Simulation summary

PET-OMat-S (machine-learned potential) gives Sb₄GaVO₁₀ [Cm] a frequency of the lowest Γ-point optical mode (negative values denote imaginary frequencies) of 41.56 cm^-1.
LDA predicts that CuSn₃O₄ [P4mm] ((100) plane strained biaxially by +3%) has a near-Fermi-level density of states (DOS, window half-width ≈ 0.2 eV) of 0.214 states/eV per atom and an average of the two in-plane principal stresses (tension taken as positive) of 2.078 GPa.